Calculated properties

## ErRh3Ge2 (101) surface [Imma], different surface termination
DFT-r2SCAN results
surface energy: 1.54 J/m2

## Mn3Pt [P-4m2]
DFT-r2SCAN results
largest atomic moment: 3.86 μB
magnetisation: 0.00 T
size of the spin polarisation at Fermi level: 0.00 %
lead of parallel spins over the best other order: -234 meV per magnetic atom
expt.: Mn3Pt (phase not stated): ordered moment 3 μB (for Mn, 77 K, atomically ordered)

## NaAcN2H2 [C2/m]
PBE0 results
volume: 13.5 Å³/atom

## Ba2Sr6Hf2Sn2O14SeS [C2]
DFT-r2SCAN results
shear modulus: 61 GPa
Young's modulus: 153 GPa

## Ti3Al25 [R-3m]
DFT-r2SCAN results
energy above competing phases: 26 meV/atom
states at Fermi level: 0.39 per eV per atom

## Li8SrPb3Ge4S16 [I-4m2]
DFT-r2SCAN results
energy of formation: -1.07 eV/atom

## Ca4Nb2O9 [P21/c], (110) surface
DFT-r2SCAN results
surface energy: 1.09 J/m2

## SrO [Pm-3m]
DFT-HSE06 results
theoretical least direct gap: 4.38 eV
expt.: SrO (phase not stated): smallest direct gap 5.79 eV (2 K, at X)

## CdBiSb [P1]
r2SCAN+rVV10 results
net moment: 0.00 μB/atom

## NdAlO3 perovskite [R-3c], H at an interstitial site
DFT-r2SCAN results
remark: may include the filling of a band
binding energy of one added H atom: -3.60 eV

## Sc2Ti2O7 [C2/m]
DFT-r2SCAN results
volume: 13.1 Å³/atom

## Ta2InC [P6_3/mmc]
DFT-r2SCAN results
energy of formation: -0.49 eV/atom

## Pd5Bi [P-3m1]
DFT-r2SCAN results
volume: 16.4 Å³/atom

## Rh3Bi4 (10-1) surface [C2/m]
r2SCAN+rVV10 results
remark: perhaps lowered by a distortion
surface energy: 0.95 J/m2

## GaAlTe3 [Cc]
the study of doping limits (r2SCAN+rVV10, against HSE06's band edges) results
p-type doping limit above the valence-band top: -0.15 eV
n-type doping limit below the conduction-band bottom: 0.02 eV
lower doping limit: -0.15 eV

## Ca3MoO6 [R-3]
DFT-HSE06 results
theoretical least direct gap: 4.03 eV

## V2Si4O13 [C2]
r2SCAN+U results
volume: 15.8 Å³/atom

## BaHf15O31 [P1]
DFT-r2SCAN results
net moment: 0.00 μB/atom

## RbCa5Nb6O19 [Pmc2_1]
DFT-r2SCAN results
mean surface energy of the equilibrium shape: 0.54 J/m²
share of the equilibrium shape on its main form of face: 69 %
flatness of the equilibrium shape: 4.35
elongation of the equilibrium shape: 1.02
sphericity of the equilibrium shape: 0.65
formation energy of a 5 nm particle: -2.987 eV per atom

## Ba2LaReO6 [P-1]
DFT-r2SCAN results
energy of formation: -2.82 eV/atom

## MnSi2 [Cmce], dilute As solute
DFT-r2SCAN results
heat of solution of As: 0.59 eV
heat of solution of As at saturation: 0.84 eV
change of volume by one atom of As: 2.2 Å³
excess of the heat at saturation over that from the element: 0.25 eV

## K2La3Co8Ge8 [I4/mmm]
r2SCAN+rVV10 results
shear modulus: 35 GPa
Young's modulus: 86 GPa

## eta-Zr4Ru2N, He at an interstitial site
DFT-r2SCAN results
remark: in a cell of 28 atoms
binding energy of one added He atom: -3.04 eV
volume that one added He atom takes up: 3.5 Å³

## Rb6Cu3MnTa2Se4S8 [Fddd], neutral vacant Cu site, Cu-rich growth conditions
DFT-r2SCAN results
defect formation energy: 0.69 eV